DFT results

LAK on r2SCAN geometries predicts that the 18 In atoms in amorphous oxide of In and Zn in the atomic ratio 1:3 (defect-free, quenched sample 6) (remark: such values missed their lab check, which had only other elements; a learned potential made the glass) has an absolute indium-115 quadrupolar coupling C_Q averaged over all indium atoms of 183 MHz, an average magnitude of C_Q(¹¹⁵In) for the 9 In atoms bonded to 5 O of 157 MHz and an average magnitude of C_Q(¹¹⁵In) for the 8 In atoms bonded to 6 O of 200 MHz.
LAK on r2SCAN geometries predicts that the amorphous oxide of In and Zn in the atomic ratio 5:1 (defect-free) (remark: such values missed their lab check, which had only other elements; a learned potential made the glass) has a mean absolute ¹¹⁵In quadrupolar coupling constant C_Q averaged over 7 quenched samples of 201 MHz, a site-averaged absolute QCC (C_Q) of In-115, minimum among 7 quenched structures of 186 MHz, an average magnitude of the ¹¹⁵In quadrupole coupling constant C_Q, highest of 7 melt-quenched structures of 208 MHz and a 1σ spread of the average magnitude of the ¹¹⁵In nuclear quadrupole coupling constant (C_Q) over 7 quenched structures of 8 MHz.